Relaxed structures from a DFT study of CHCCHCCHO adsorbed on Rh(100)

They can include metastable forms and reference structures, such as a clean host or a free molecule. Learned potentials proposed many of the starting structures, and made any amorphous part.

A slab (C5H3ORh80), relaxed in rev-vdW-DF2 with the first 48 atoms held:
89
Lattice="10.7803 0 0 0 10.7803 0 0 0 25" pbc="T T F"
Rh 0 0 6
Rh 2.695 0 6
Rh 5.39 0 6
Rh 8.085 0 6
Rh 0 2.695 6
Rh 2.695 2.695 6
Rh 5.39 2.695 6
Rh 8.085 2.695 6
Rh 0 5.39 6
Rh 2.695 5.39 6
Rh 5.39 5.39 6
Rh 8.085 5.39 6
Rh 0 8.085 6
Rh 2.695 8.085 6
Rh 5.39 8.085 6
Rh 8.085 8.085 6
Rh 1.347 1.347 7.906
Rh 4.043 1.347 7.906
Rh 6.738 1.347 7.906
Rh 9.433 1.347 7.906
Rh 1.347 4.043 7.906
Rh 4.043 4.043 7.906
Rh 6.738 4.043 7.906
Rh 9.433 4.043 7.906
Rh 1.347 6.738 7.906
Rh 4.043 6.738 7.906
Rh 6.738 6.738 7.906
Rh 9.433 6.738 7.906
Rh 1.347 9.433 7.906
Rh 4.043 9.433 7.906
Rh 6.738 9.433 7.906
Rh 9.433 9.433 7.906
Rh 0 0 9.811
Rh 2.695 0 9.811
Rh 5.39 0 9.811
Rh 8.085 0 9.811
Rh 0 2.695 9.811
Rh 2.695 2.695 9.811
Rh 5.39 2.695 9.811
Rh 8.085 2.695 9.811
Rh 0 5.39 9.811
Rh 2.695 5.39 9.811
Rh 5.39 5.39 9.811
Rh 8.085 5.39 9.811
Rh 0 8.085 9.811
Rh 2.695 8.085 9.811
Rh 5.39 8.085 9.811
Rh 8.085 8.085 9.811
Rh 1.341 1.349 11.735
Rh 4.033 1.351 11.722
Rh 6.73 1.355 11.717
Rh 9.433 1.36 11.741
Rh 4.038 4.049 11.737
Rh 1.366 6.7 11.704
Rh 4.052 6.729 11.731
Rh 6.746 6.747 11.745
Rh 9.434 6.738 11.723
Rh 1.364 9.435 11.694
Rh 4.042 9.434 11.722
Rh 6.73 9.443 11.712
Rh 9.433 9.437 11.715
Rh 1.314 4.012 11.78
Rh 6.759 4.035 11.763
Rh 9.43 4.058 11.772
Rh 5.361 0.007 13.544
Rh 0.119 8.074 13.527
Rh 2.712 8.081 13.537
Rh 5.364 8.096 13.546
Rh 2.687 10.774 13.548
Rh 7.996 0.031 13.621
Rh 2.7 2.688 13.56
Rh 5.375 2.697 13.551
Rh 8.034 2.705 13.633
Rh 2.686 5.386 13.561
Rh 5.402 5.391 13.56
Rh 7.981 8.145 13.624
Rh 0.052 10.703 13.595
Rh 0.017 2.639 13.654
Rh 10.743 5.436 13.672
Rh 8.121 5.464 13.67
C 9.539 7.828 14.948
C 9.44 6.4 15.048
C 9.476 10.36 15.061
O 9.322 2.046 15.231
C 8.852 0.804 15.499
C 8.995 9.039 15.498
H 9.405 5.905 16.035
H 8.1 0.796 16.305
H 8.319 8.995 16.366

A slab (C5H3ORh80), relaxed in rev-vdW-DF2 with the first 48 atoms held:
89
Lattice="10.7803 0 0 0 10.7803 0 0 0 25" pbc="T T F"
Rh 0 0 6
Rh 2.695 0 6
Rh 5.39 0 6
Rh 8.085 0 6
Rh 0 2.695 6
Rh 2.695 2.695 6
Rh 5.39 2.695 6
Rh 8.085 2.695 6
Rh 0 5.39 6
Rh 2.695 5.39 6
Rh 5.39 5.39 6
Rh 8.085 5.39 6
Rh 0 8.085 6
Rh 2.695 8.085 6
Rh 5.39 8.085 6
Rh 8.085 8.085 6
Rh 1.347 1.347 7.906
Rh 4.043 1.347 7.906
Rh 6.738 1.347 7.906
Rh 9.433 1.347 7.906
Rh 1.347 4.043 7.906
Rh 4.043 4.043 7.906
Rh 6.738 4.043 7.906
Rh 9.433 4.043 7.906
Rh 1.347 6.738 7.906
Rh 4.043 6.738 7.906
Rh 6.738 6.738 7.906
Rh 9.433 6.738 7.906
Rh 1.347 9.433 7.906
Rh 4.043 9.433 7.906
Rh 6.738 9.433 7.906
Rh 9.433 9.433 7.906
Rh 0 0 9.811
Rh 2.695 0 9.811
Rh 5.39 0 9.811
Rh 8.085 0 9.811
Rh 0 2.695 9.811
Rh 2.695 2.695 9.811
Rh 5.39 2.695 9.811
Rh 8.085 2.695 9.811
Rh 0 5.39 9.811
Rh 2.695 5.39 9.811
Rh 5.39 5.39 9.811
Rh 8.085 5.39 9.811
Rh 0 8.085 9.811
Rh 2.695 8.085 9.811
Rh 5.39 8.085 9.811
Rh 8.085 8.085 9.811
Rh 6.734 1.341 11.737
Rh 1.349 4.03 11.741
Rh 4.036 4.041 11.735
Rh 6.728 4.04 11.722
Rh 9.426 4.035 11.718
Rh 1.347 6.733 11.716
Rh 4.06 6.735 11.693
Rh 6.737 6.737 11.722
Rh 9.426 6.727 11.713
Rh 1.349 9.432 11.723
Rh 6.748 9.441 11.731
Rh 9.441 9.423 11.745
Rh 4.061 9.47 11.704
Rh 1.344 1.332 11.772
Rh 4.009 1.378 11.78
Rh 9.454 1.356 11.764
Rh 5.383 5.396 13.548
Rh 8.057 5.384 13.545
Rh 2.815 8.095 13.527
Rh 5.407 8.089 13.537
Rh 8.059 8.075 13.546
Rh 5.381 0.004 13.561
Rh 8.097 -0.001 13.56
Rh 5.395 2.701 13.56
Rh 8.07 2.693 13.551
Rh 10.73 2.685 13.634
Rh 10.692 5.359 13.621
Rh 2.748 5.466 13.595
Rh 10.677 8.026 13.625
Rh 2.713 2.749 13.654
Rh 0.037 10.705 13.67
Rh 2.658 10.733 13.672
C 1.457 8.34 14.95
C 1.356 9.768 15.048
C 1.394 5.808 15.062
O 1.239 3.342 15.232
C 0.77 4.584 15.502
C 0.915 7.129 15.502
H 1.321 10.263 16.035
H 0.019 4.591 16.309
H 0.242 7.173 16.371

A slab (C5H3ORh80), relaxed in rev-vdW-DF2 with the first 48 atoms held:
89
Lattice="10.7803 0 0 0 10.7803 0 0 0 25" pbc="T T F"
Rh 0 0 6
Rh 2.695 0 6
Rh 5.39 0 6
Rh 8.085 0 6
Rh 0 2.695 6
Rh 2.695 2.695 6
Rh 5.39 2.695 6
Rh 8.085 2.695 6
Rh 0 5.39 6
Rh 2.695 5.39 6
Rh 5.39 5.39 6
Rh 8.085 5.39 6
Rh 0 8.085 6
Rh 2.695 8.085 6
Rh 5.39 8.085 6
Rh 8.085 8.085 6
Rh 1.347 1.347 7.906
Rh 4.043 1.347 7.906
Rh 6.738 1.347 7.906
Rh 9.433 1.347 7.906
Rh 1.347 4.043 7.906
Rh 4.043 4.043 7.906
Rh 6.738 4.043 7.906
Rh 9.433 4.043 7.906
Rh 1.347 6.738 7.906
Rh 4.043 6.738 7.906
Rh 6.738 6.738 7.906
Rh 9.433 6.738 7.906
Rh 1.347 9.433 7.906
Rh 4.043 9.433 7.906
Rh 6.738 9.433 7.906
Rh 9.433 9.433 7.906
Rh 0 0 9.811
Rh 2.695 0 9.811
Rh 5.39 0 9.811
Rh 8.085 0 9.811
Rh 0 2.695 9.811
Rh 2.695 2.695 9.811
Rh 5.39 2.695 9.811
Rh 8.085 2.695 9.811
Rh 0 5.39 9.811
Rh 2.695 5.39 9.811
Rh 5.39 5.39 9.811
Rh 8.085 5.39 9.811
Rh 0 8.085 9.811
Rh 2.695 8.085 9.811
Rh 5.39 8.085 9.811
Rh 8.085 8.085 9.811
Rh 4.041 1.336 11.737
Rh 6.744 1.36 11.701
Rh 9.461 1.359 11.708
Rh 1.348 4.031 11.724
Rh 4.042 4.032 11.721
Rh 6.736 4.046 11.72
Rh 9.437 4.053 11.723
Rh 4.043 6.732 11.722
Rh 6.724 6.735 11.719
Rh 9.415 6.746 11.735
Rh 4.037 9.435 11.746
Rh 6.74 9.431 11.722
Rh 9.438 9.429 11.741
Rh 1.367 1.312 11.781
Rh 1.358 6.758 11.752
Rh 1.339 9.436 11.758
Rh 5.393 2.689 13.548
Rh 8.086 2.741 13.536
Rh 0 5.382 13.549
Rh 2.693 5.365 13.547
Rh 5.387 5.354 13.547
Rh 8.079 5.389 13.549
Rh 2.717 0.019 13.649
Rh 5.449 0.052 13.597
Rh 8.067 0.165 13.582
Rh 0.002 2.7 13.555
Rh 2.697 2.697 13.558
Rh 2.687 8.026 13.624
Rh 5.378 7.986 13.635
Rh 10.779 8.047 13.564
Rh 8.081 8.028 13.652
Rh 10.727 10.728 13.69
C 8.223 9.504 15.026
C 5.702 9.473 15.077
O 3.246 9.325 15.225
C 9.371 10.284 15.174
C 4.477 8.849 15.503
C 6.998 8.956 15.527
H 9.599 0.024 16.117
H 4.477 8.092 16.305
H 7.019 8.257 16.376

A slab (C5H3ORh80), relaxed in rev-vdW-DF2 with the first 48 atoms held:
89
Lattice="10.7803 0 0 0 10.7803 0 0 0 25" pbc="T T F"
Rh 0 0 6
Rh 2.695 0 6
Rh 5.39 0 6
Rh 8.085 0 6
Rh 0 2.695 6
Rh 2.695 2.695 6
Rh 5.39 2.695 6
Rh 8.085 2.695 6
Rh 0 5.39 6
Rh 2.695 5.39 6
Rh 5.39 5.39 6
Rh 8.085 5.39 6
Rh 0 8.085 6
Rh 2.695 8.085 6
Rh 5.39 8.085 6
Rh 8.085 8.085 6
Rh 1.347 1.347 7.906
Rh 4.043 1.347 7.906
Rh 6.738 1.347 7.906
Rh 9.433 1.347 7.906
Rh 1.347 4.043 7.906
Rh 4.043 4.043 7.906
Rh 6.738 4.043 7.906
Rh 9.433 4.043 7.906
Rh 1.347 6.738 7.906
Rh 4.043 6.738 7.906
Rh 6.738 6.738 7.906
Rh 9.433 6.738 7.906
Rh 1.347 9.433 7.906
Rh 4.043 9.433 7.906
Rh 6.738 9.433 7.906
Rh 9.433 9.433 7.906
Rh 0 0 9.811
Rh 2.695 0 9.811
Rh 5.39 0 9.811
Rh 8.085 0 9.811
Rh 0 2.695 9.811
Rh 2.695 2.695 9.811
Rh 5.39 2.695 9.811
Rh 8.085 2.695 9.811
Rh 0 5.39 9.811
Rh 2.695 5.39 9.811
Rh 5.39 5.39 9.811
Rh 8.085 5.39 9.811
Rh 0 8.085 9.811
Rh 2.695 8.085 9.811
Rh 5.39 8.085 9.811
Rh 8.085 8.085 9.811
Rh 1.318 1.333 11.708
Rh 4.062 1.349 11.73
Rh 6.734 1.352 11.747
Rh 1.343 4.047 11.721
Rh 4.051 4.036 11.726
Rh 9.436 4.045 11.739
Rh 1.361 6.734 11.737
Rh 4.055 6.731 11.722
Rh 6.732 6.735 11.721
Rh 9.438 6.741 11.718
Rh 1.343 9.428 11.732
Rh 4.045 9.432 11.727
Rh 6.737 9.433 11.724
Rh 9.439 9.444 11.728
Rh 9.396 1.369 11.755
Rh 6.744 4.043 11.752
Rh 2.632 2.613 13.54
Rh 8.125 5.44 13.539
Rh 2.701 8.11 13.545
Rh 8.091 8.088 13.543
Rh 2.686 10.768 13.542
Rh 5.383 10.76 13.55
Rh 10.77 0.011 13.555
Rh 8.11 2.728 13.641
Rh 10.776 2.724 13.641
Rh 2.731 5.494 13.635
Rh 5.399 8.074 13.551
Rh 10.774 8.074 13.551
Rh 8.083 10.77 13.555
Rh 5.237 2.61 13.733
Rh 0.03 5.369 13.651
Rh 5.459 5.399 13.683
C 2.203 3.962 14.955
C 0.787 4.033 15.066
C 4.669 4.059 15.085
O 6.75 3.12 15.216
C 6.026 4.264 15.489
C 3.38 4.523 15.548
H 0.276 4.054 16.042
H 6.429 4.926 16.268
H 3.327 5.166 16.439
